formula; symmetry; system; theory; remark; result
bare TiN(100); -; "Mo atom (in MoO2; bonded to 2 O, and to N of the surface) of the adsorbed product of the step MoO2Cl* → MoO2* + Cl* (earlier: MoO2Cl2 dissociates at its bond to Cl), coverage 0.86 per nm²"; r2SCAN on r2SCAN+rVV10 geometries; the product may have lower forms; "ground-state Bader charge of Mo 1.36 e; Bader charge on Mo in the core-hole state, including the charge of the hole 1.04 e; extra electrons in the adsorbate's Bader volumes with the core hole relative to the ground state (overestimate of charge transfer) 1.15"
shorted metal-ferroelectric-metal structure of Pca2_1 Hf0.5Zr0.5O2(111) with Ru(0001) as top and bottom electrodes; -; 6 cation planes thick, ordered alloy, hcp Ru strained to fit the film, abrupt single-domain model, polarization counted from cubic fluorite, with Si in place of all the outermost cations at its top interface, at the top electrode; PBEsol with a finer k-mesh on r2SCAN+rVV10 geometries; "the same calculation in r2SCAN+rVV10 missed its lab check; includes any change in the interface's bonding"; electron barrier change ΔΦn upon polarization switching (away from the electrode minus toward it) -0.61 eV
polar o-phase (Pca21) ZrO2 (101) film with 6 layers of metal ions and vacuum on both sides; -; c as the polar axis, unpassivated; HSE06 on r2SCAN+rVV10 geometries; "not checked against measurements; it may have no barrier to the lower form; only metastable"; vacuum-level shift on going from the negatively to the positively polarised face -1.59 eV
cubic tungsten mononitride; Pm-3m; F trapped at a vacancy of N; PBEsol on rescaled r2SCAN geometries; "not checked against measurements; the lowest interstitial has a host atom off its site, which may take a high barrier to reach; in the undisturbed crystal it would dissolve less, bind to vacancies much more strongly and perhaps move faster"; "log₁₀ cv for 50% F trapping at 100 °C (cv in vacancies per host atom) -46.0; log₁₀ cv for 50% F trapping at 400 °C (cv in vacancies per host atom) -25.3; log₁₀ cv for 50% F trapping at 800 °C (cv in vacancies per host atom) -15.8"
In-Ga-Zn oxide (amorphous, 5:1:6 metal atomic ratio); -; "O atom (bonded to 1 In, 1 Ga and 2 Zn; 3.29 Å from the defect) at an O vacancy holding one H (charge +1; as H on metal; the missing O was bonded to 1 In and 3 Zn; nearest metals Zn at 1.8 Å, In at 2.1 Å, Zn at 2.4 Å, Zn at 2.4 Å and In at 3.6 Å)"; LAK on r2SCAN geometries; "such values missed their lab check; a learned potential made the glass"; C_Q(¹⁷O) -3.07 MHz
Mo (110), bare; -; "reaction Ru(tmm)(CO)3 → Ru(tmm)(CO)3* (between the inhibitors; Ru(tmm)(CO)3 = tricarbonyl(trimethylenemethane)ruthenium) at a full inhibitor layer of (dimethylamino)trimethylsilane (bound by SiMe3(NMe2) → SiC5H14N* + ½ H2; 2.0 per nm²), A = 1.54 nm², P = 10 Pa"; transition-state theory on r2SCAN+rVV10; "not checked against measurements; from a constrained structure, not a true saddle; the inhibitors move aside, over an unknown barrier; the top may be a constrained point on the way into the layer; with estimated vibrations"; "log10 of the reverse rate constant in s⁻¹ at 250 °C -35.6; log10 of the reaction probability at 250 °C -7.5"
4H polytype of SiC (P6₃mc) with tin substituted for 2.08% of its carbon atoms (1.0×10²¹ dopants per cm³); -; ordered array of neutral impurities on hexagonal (h) sites, 4 nearest-neighbor Si, pure host's r2SCAN lattice, local symmetry 3m, spin-orbit coupling neglected; HSE06 on r2SCAN geometries; "not checked against measurements; another form is close in energy, and other methods may prefer it"; "change in CBM energy due to doping, with the host atom cores as reference -0.042 eV; unfolded weight at the conduction band edge Ec 96 %; atom-projected weight of Sn at the conduction band edge EC 3.0 %"
freestanding rutile-type GeO2 (P42/mnm) nanosheet with (101) faces and a thickness of 6 cation layers; -; 2×1 lateral supercell (A = 46 Å²), top and bottom surfaces each carrying 2 H2O; r2SCAN+rVV10; this method missed its lab check; "surface energy (mean of both faces, relative to the crystal and free H2O at 0 K) 0.72 J m⁻²; energy of adsorption on the initially bare film, per H2O (negative when energetically favoured) -1.949 eV"
the gas-phase reaction POF3 → PF2O + F; -; -; RPBE//PBE0-D3(BJ); not checked against measurements; reaction enthalpy ΔrH at T = 298 K 536.3 kJ mol⁻¹
In-Ga-Zn oxide (amorphous, 5:1:3 metal atomic ratio); -; "Zn atom (bonded to 4 O; to 5 O without the defect; 2.21 Å from the defect) at an O vacancy holding one H (charge +1; as H on metal; the missing O was bonded to 2 In and 1 Zn; nearest metals In at 2.1 Å, In at 2.1 Å, Zn at 2.2 Å, In at 3.2 Å and Zn at 3.2 Å)"; HSE06 on r2SCAN geometries; "such values missed their lab check; a learned potential made the glass"; ⁶⁷Zn C_Q -27.2 MHz
isolated neutral Sb–Sb atom pair; -; spin-polarized (unrestricted), lowest state found; scalar-relativistic r2SCAN; -; "net number of unpaired electrons at 0.8 Å 2; net number of unpaired electrons at 0.9 Å 0.00; net number of unpaired electrons at 1 Å 0.00; net number of unpaired electrons at 1.1 Å 0.00; net number of unpaired electrons at 1.2 Å 0.00; net number of unpaired electrons at 1.3 Å 0.00"
the reaction Al(Me-amd)* → Al* + Me-amd* on Al-terminated θ-CuAl2(001) precovered with 8.2 N per nm²; -; 1.46 nm² cell, Me-amd: N,N'-dimethylacetamidinate; optB88-vdW//rev-vdW-DF2; "the same calculation in rev-vdW-DF2 missed its lab check on clean surfaces' barriers; the surface itself rearranges; the layer rearranges into a higher form than its reference, and a lower one may exist; an adsorbed atom has sunk below the surface; the saddle has no imaginary mode on a rigid slab; the search may have missed a lower arrangement of the layer; may include a further rebuilding of the surface; the barrier may be too low, as DFT didn't follow the whole path; DFT didn't follow the whole path"; reverse activation barrier from the separately adsorbed products 1.37 eV
In-Ga-Zn oxide (amorphous, 2:1:1 metal atomic ratio); -; "O atom (bonded to 1 In and 3 Zn; 3.09 Å from the defect) at an O vacancy holding one H (charge +1; as H on metal; the missing O was bonded to 3 In and 1 Zn; nearest metals Zn at 1.9 Å, In at 2.2 Å, In at 2.4 Å, In at 2.6 Å and In at 3.5 Å)"; LAK on r2SCAN geometries; "such values missed their lab check; a learned potential made the glass"; C_Q(¹⁷O) -2.97 MHz
orthorhombic Cu3Al; Pmmn; jump of one host Cu atom into a neighboring Cu vacancy, 2.56 Å hop between equivalent Cu(4e) sites, fractional vector (0, 0.5, 0), a < b; PBEsol; not checked against measurements; migration energy Em 0.71 eV
β-Si3N4(0001) with 6.0 NH2/nm² and 6.0 NH/nm²; -; band of the twist of CH2 bonded to C and N (3 modes per cell) at the reacting site after the step N-H* + Hf(NEtMe)4 → N-Hf(NEtMe)3* + HNEtMe, slab model with a cell area of 1.5 nm²; PBEsol; "not checked against measurements; the product may have lower forms"; IR intensity per cell with the field normal to the surface 2.8 km/mol
cassiterite (tin dioxide); -; W dopant on a Sn site (WSn), μ_tot(q = +2) = 0 μB, μ_tot(q = +1) = 1 μB; DD-r2SCAN + one-dimensional multiphonon theory with HSE06 coupling; such values missed their lab check badly, and real capture can be far faster; direct non-radiative multiphonon capture cross-section for electrons at room temperature, defect initially in charge state +2 1.2e-14 cm²
interstitial H near the a-HfO2/a-SiO2 interface; -; distance to interface 2 = 0.7 Å, in a-SiO2, CN(O) = 1 at q = +1, CN(Hf) = 1 at q = -1; HSE06; "one site in one model; shallow levels aren't counted; its depth differs with its charge"; "energetically favored charge state with the Fermi level at the top of the valence band of amorphous HfO2 1 e; equilibrium charge state at EF = EC in a-HfO2 -1 e"
Al,Gd-codoped polar orthorhombic (Pca2_1) HfO2 with Al on 3.12% and Gd on 3.12% of the cation sites and compensating vacancies on 1.56% of the O sites; -; fully relaxed Hf30AlGdO63 supercell, one special quasi-random structure; r2SCAN+rVV10; -; "unit-cell volume per cation site 33.37 Å3; mean polar shift of the anions from ideal fluorite positions 0.256 angstrom"
In on Hf's site near the interface of amorphous HfO2 on amorphous InGaZn4O7; -; 0.7 Å into the amorphous HfO2 from interface 1, at a site bonded to 5 O; HISS; "one site in one model; a metastable level in HSE06; the same calculation in HSE06 missed its lab check"; "Et − Ev (+1/0), a-InGaZn4O7 2.17 eV; Et − Ev (0/-1), a-InGaZn4O7 1.94 eV"
uncovered Ru(0001) compared with a SiOCH surrogate, methylated amorphous SiO2 carrying 2.8 Si-bound CH3 and 1.4 OH per nm²; -; "initial uptake of (1,3-cyclohexadiene)(p-cymene)ruthenium after the inhibitor aniline (100 Pa; a layer with a one-molecule gap in each cell wherever it stays), precursor pressure of 10 Pa"; transition-state theory on r2SCAN+rVV10 (no better than guessing on published processes); "this method missed its lab check on sticking probabilities; first steps on ideal surfaces, not a film's selectivity; one patch of a glass that a learned potential made; the limits are for a further step that takes 1 s or no time; the slab may have a lower form; this approach missed its lab check on selectivity; uptake on Ru(0001) may be too high; uptake on SiOCH is rough"; "lower estimate of log10 of the relative uptake rate, Ru(0001) vs. SiOCH, at T = 150 °C 8.4; lower estimate of log10 of the relative uptake rate, Ru(0001) vs. SiOCH, at T = 250 °C 8.2; lower estimate of log10 of the relative uptake rate, Ru(0001) vs. SiOCH, at T = 350 °C 8.0; maximum log10 ratio of uptake rates, Ru(0001) over SiOCH, at 150 °C (upper bound) 13.7; maximum log10 ratio of uptake rates, Ru(0001) over SiOCH, at 250 °C (upper bound) 15.0; maximum log10 ratio of uptake rates, Ru(0001) over SiOCH, at 350 °C (upper bound) 15.8"
alpha-cristobalite SiO2 (101) surface, single silanol coverage 4.9 /nm²; -; "reaction O-Ta(NMe2)4* + H → O-Ta(NMe2)3* + HNMe2 (ligand's removal by a hydrogen atom; following O-H* + Ta(NMe2)5 → O-Ta(NMe2)4* + HNMe2; the grafted Ta is bonded to one O of the surface), 1.63 nm² simulation cell"; HSE06-D3(BJ)//r2SCAN+rVV10; "not checked against measurements; other bonds change too"; "reverse barrier from the adsorbed products 1.54 eV; overall energy barrier including desorption (largest rise from any state to a later one) 0.83 eV"
W (110), bare; -; "reaction [C4H10O3P]* + MoCl5 → Cl* + [C4H10O3P]MoCl4* at a full inhibitor layer of butylphosphonic acid (bound by BuPO3H2 → PC4H10O3* + ½ H2; 5.4 per nm²), less one molecule per cell,, A = 1.48 nm², P = 10 Pa"; transition-state theory on r2SCAN+rVV10; "not checked against measurements; from a constrained structure, not a true saddle; the adsorbed precursor is ionized, so this holds only at about one per cell; the product can fall back, so it assumes a further step that takes 1 s; the reference layer relaxed to a lower form; the top may be a constrained point on the way into the layer; with estimated vibrations"; "log10 of the site-normalised net rate (s⁻¹) at 250 °C, parallel reactions not considered 4.1; log10 of the site-normalised net rate (s⁻¹) at 400 °C, parallel reactions not considered 3.3; log10 of the site-normalised net rate (s⁻¹) at 550 °C, parallel reactions not considered 2.4"
gas-phase ion-pair formation e⁻ + P(tBu)Cl2 → PCl2⁻ + tBu⁺ + e⁻; -; -; PBE0-D3(BJ)//ωB97X-D3(BJ); not checked against measurements; minimum energy thermochemically required for the reaction at 0 K 7.85 eV
GaN(0001) with three OH and one H2O per four surface Ga atoms (one adsorbate on each); -; "band of the O-H stretch of hydrogen-bonded OH2 bonded to Ga (the 3rd highest in wavenumber of 5 such; one mode per cell), slab model with a cell area of 1.0 nm²"; r2SCAN+rVV10; the slab has an unscreened polarization field; "harmonic wavenumber 2930 cm^-1; vibrational wavenumber in the harmonic approximation with hydrogen exchanged for deuterium 2143 cm^-1"